When EuMg2SiGe in Cmcm is calculated with PET-OMat-S (machine-learned potential), the bulk modulus is 51 GPa.